transition-state theory on optB88-vdW//r2SCAN+rVV10 (no better than guessing on published processes) predicts that the initial uptake of Mo(CO)6 after the inhibitor (dimethylamino)trimethylsilane (100 Pa; a full layer wherever it stays) on clean Mo(110) vs. a-Si3N4, σ(NH2) = 4.3 nm⁻², σ(NH) = 4.3 nm⁻² (precursor at 10 Pa) (remark: r2SCAN+rVV10 missed its lab check on sticking probabilities; first steps on ideal surfaces, not a film's selectivity; one patch of a glass that a learned potential made; the slab has a lower form; this approach missed its lab check on selectivity; uptake on Mo(110) is rough) has a log10 of the uptake rate on Mo(110) over that on Si3N4 (150 °C) of -0.2, a log10 of the uptake rate on Mo(110) over that on Si3N4 (250 °C) of -0.4 and a log10 of the uptake rate on Mo(110) over that on Si3N4 (350 °C) of -0.6.